DFT results

amorphous In-Ga-Zn oxide (In:Ga:Zn = 2:1:1), O atom (neighbours Zn at 1.92 Å (which has 4 O), Zn at 2.08 Å (4 O), In at 2.14 Å (5 O), In at 2.15 Å (5 O); 3.33 Å from the defect) at an O vacancy (charge +2; the missing O was bonded to 3 In and 1 Zn; nearest metals Zn at 2.1 Å, In at 2.2 Å, In at 2.8 Å, In at 2.9 Å and Ga at 3.1 Å), 1 eV broadening, energy scale calibrated to ZnO's measured peak | LAK with a full core hole on r2SCAN geometries (remark: such values missed their lab check; a learned potential made the glass; includes a lasting rearrangement of the glass) | X-ray absorption onset E_onset at the O K edge (0.25 Mb criterion): 531.40 eV | centre of gravity of the oxygen K-edge X-ray absorption spectrum over 528–548 eV: 538.60 eV | oxygen K-edge absorption peak energy (1st of 4 peaks): 534.5 eV | O K-edge NEXAFS peak energy (2nd peak out of 4): 539.1 eV | O K-edge XANES peak position (peak 3 of 4): 541.5 eV | oxygen K-edge absorption peak energy (4th of 4 peaks): 544.8 eV